PBEsol predicts that Co8Fe3Cr [Cm, #8] (remark: doubtful) has an average distance between Cr and its 12 nearest neighbours of 2.454 angstrom and an average distance between Fe and its 12 nearest neighbours of 2.456 angstrom.